Calculated properties

NbSr2O4 in No. 139 / WC / near-Fermi-level density of states (DOS, window half-width ≈ 0.4 eV) 0.357 states/eV per atom
LaLuNi2Sn in Cmmm / HSE / near-Fermi-level density of states (DOS, window half-width ≈ 0.4 eV) 0.411 states/eV per atom
VTi2WO8 in No. 65 / r²SCAN+D3(BJ) (remark: not the ground state) / near-Fermi-level density of states (DOS, window half-width ≈ 0.4 eV) 0.333 states/eV per atom / spin polarization ratio near the Fermi energy 57.53 % / largest local spin magnetic moment μ_spin 1.807 μB
WRu3Si2 in P4/mmm / r²SCAN / near-Fermi-level density of states (DOS, window half-width ≈ 0.4 eV) 0.397 states/eV per atom
Al7AgLa2 in No. 99 / GGA-PBEsol / near-Fermi-level density of states (DOS, window half-width ≈ 0.4 eV) 0.397 states/eV per atom
Ni2Pd3CoFe6 in No. 99 / rev-vdW-DF2 / near-Fermi-level density of states (DOS, window half-width ≈ 0.4 eV) 0.896 states/eV per atom / spin polarization ratio near the Fermi energy -55.10 % / largest local spin magnetic moment μ_spin 2.814 μB
LaAuIn5 in P4/mmm, neutral La-on-Au antisite, 28-atom cell / r²SCAN+SOC / near-Fermi-level density of states (DOS, window half-width ≈ 0.4 eV) 0.492 states/eV per atom
Ti7As2S2 in No. 44 / v2-sregTM / near-Fermi-level density of states (DOS, window half-width ≈ 0.4 eV) 0.654 states/eV per atom
cubic perovskite MoBaO3 in No. 221, silicon incorporated on the molybdenum sublattice, 1/8 substitution / r²SCAN+D3(BJ) / near-Fermi-level density of states (DOS, window half-width ≈ 0.4 eV) 0.356 states/eV per atom
Ag2ZnAsSe4 in I-4 / BEEF-vdW / near-Fermi-level density of states (DOS, window half-width ≈ 0.4 eV) 0.318 states/eV per atom
Al7AgCa2 in No. 99, neutral aluminum vacancy (site 3 of 5), 40 atoms/cell / r²SCAN+SOC / near-Fermi-level density of states (DOS, window half-width ≈ 0.4 eV) 0.273 states/eV per atom
ordered ScSe0.5S0.5 in No. 194, phosphorus incorporated on the selenium sublattice, 1/8 substitution / MS-B86bl / near-Fermi-level density of states (DOS, window half-width ≈ 0.4 eV) 0.370 states/eV per atom
TiNbWCo9 in Amm2, Ir substituting for Co (next to 8 Co, 2 Nb and 2 W), 1 in 18 / DFT-LDA / near-Fermi-level density of states (DOS, window half-width ≈ 0.4 eV) 1.086 states/eV per atom
Ga3LaMg9 in No. 2, lead incorporated on the magnesium sublattice (12-fold site), 1/18 substitution / SG4 / near-Fermi-level density of states (DOS, window half-width ≈ 0.4 eV) 0.419 states/eV per atom
Sn2Au9W in No. 1, near pair / r²SCAN / near-Fermi-level density of states (DOS, window half-width ≈ 0.4 eV) 0.380 states/eV per atom
GdFeO3-type lanthanum titanium trioxide, hydrogen incorporated on the oxygen sublattice (4-fold site), 1/24 substitution / GGA-PBEsol / near-Fermi-level density of states (DOS, window half-width ≈ 0.4 eV) 0.451 states/eV per atom
D019 Co3Mo in No. 194, tungsten incorporated on the molybdenum sublattice, 1/6 substitution / r²SCAN+rVV10 / near-Fermi-level density of states (DOS, window half-width ≈ 0.4 eV) 0.689 states/eV per atom / spin polarization ratio near the Fermi energy 0.75 % / net spin magnetisation per cell 11.52 μB / largest local spin magnetic moment μ_spin 0.827 μB
AlPdPt2 in No. 69, gallium incorporated on the aluminum sublattice, 1/8 substitution / r²SCAN+SOC / near-Fermi-level density of states (DOS, window half-width ≈ 0.4 eV) 0.548 states/eV per atom
Zr2Ti3NbN6 in P3m1 / r²SCAN-L / near-Fermi-level density of states (DOS, window half-width ≈ 0.4 eV) 0.416 states/eV per atom
SrPd4In in F-43m, neutral Sr-on-In antisite, 24-atom cell / r²SCAN / near-Fermi-level density of states (DOS, window half-width ≈ 0.4 eV) 0.415 states/eV per atom
Al6IrLa in No. 123, germanium incorporated on the aluminum sublattice (9-fold site), 1/24 substitution / r²SCAN / near-Fermi-level density of states (DOS, window half-width ≈ 0.4 eV) 0.306 states/eV per atom
Sn3CaBa4O12 in No. 229 / OFR2 / near-Fermi-level density of states (DOS, window half-width ≈ 0.4 eV) 0.729 states/eV per atom
Ag12Ba in No. 12, neutral silver self-interstitial, 26 atoms/cell / BEEF-vdW / near-Fermi-level density of states (DOS, window half-width ≈ 0.4 eV) 0.286 states/eV per atom
PuZnGa in Imma / TM / near-Fermi-level density of states (DOS, window half-width ≈ 0.4 eV) 1.352 states/eV per atom / spin polarization ratio near the Fermi energy 67.51 % / largest local spin magnetic moment μ_spin 5.187 μB
Ga2MnBaGe in No. 10, cadmium incorporated on the gallium sublattice, 1/12 substitution / r²SCAN+SOC / near-Fermi-level density of states (DOS, window half-width ≈ 0.4 eV) 0.370 states/eV per atom
VMnCo4Ga2 in R-3m, neutral Ga vacancy, 32-atom cell / r²SCAN (remark: doubtful) / near-Fermi-level density of states (DOS, window half-width ≈ 0.4 eV) 0.593 states/eV per atom / spin polarization ratio near the Fermi energy 18.67 % / net spin magnetisation per cell 21.95 μB / largest local spin magnetic moment μ_spin 3.359 μB
LaRhSn in P31m / r²SCAN / near-Fermi-level density of states (DOS, window half-width ≈ 0.4 eV) 0.589 states/eV per atom
tetragonal diplatinum silicide, lithium incorporated on the platinum sublattice, 1/32 substitution / vdW-DF3-opt1 / near-Fermi-level density of states (DOS, window half-width ≈ 0.4 eV) 0.307 states/eV per atom
Mn4NbTi3 in No. 47, cadmium incorporated on the manganese sublattice (next to 4 Nb and 4 Ti), x_Cd = 25% / WC (remark: doubtful: the average over energy may be far from the value at the Fermi level itself, and can even change the other way) / near-Fermi-level density of states (DOS, window half-width ≈ 0.4 eV) 0.869 states/eV per atom
CuMoTiZr in No. 216 / optB86b-vdW / near-Fermi-level density of states (DOS, window half-width ≈ 0.4 eV) 0.787 states/eV per atom
Ni2ZrSi2 in No. 139, rhenium incorporated on the nickel sublattice, 1/10 substitution / r²SCAN / near-Fermi-level density of states (DOS, window half-width ≈ 0.4 eV) 0.519 states/eV per atom
A15 AuV3 / HSE03 / near-Fermi-level density of states (DOS, window half-width ≈ 0.4 eV) 0.957 states/eV per atom